compound  space group  system  method  remark  energy relative to the ordered Amm2 structure [meV/atom]
orthorhombic FeMnNi5Pt  #74  -  DFT-PBE  doubtful: it includes the strain energy of another functional's geometry  -0.924
BaSrZr2O6  I4/mmm  -  rigid-ion Morse (force field)  doubtful  1.759
cubic GaIn3P4  #215  -  LAK  doubtful: it includes the strain energy of another functional's geometry  -8.340
monoclinic Nb2TaW3  #10  -  PET-OMat-S (machine-learned potential)  -  -6.869
tetragonal KLaO6Ti2  #123  -  r²SCAN+rVV10  doubtful: it includes the strain energy of another functional's geometry  19.20
BAl3As4  Amm2  Pm order  GFN1-xTB (tight binding)  -  0.000
tetragonal NbO6ScSr2  #123  -  SevenNet-l3i5+D3(BJ) (machine-learned potential)  -  3.934
PbSi3C4  P-43m  -  PBE+D3  doubtful: it includes the strain energy of another functional's geometry  -31.80
monoclinic Al2As5B2In4Sb3  #6  -  DFT-r2SCAN  -  10.01
orthorhombic InN2Sc  #65  -  revPBE  doubtful: it includes the strain energy of another functional's geometry  6.189
orthorhombic Hf3N2Zr  #71  -  DFT-r2SCAN  doubtful: it includes the strain energy of another functional's geometry  0.230
In3AlP2N2  Imm2  -  RPBE  doubtful: it includes the strain energy of another functional's geometry  -20.64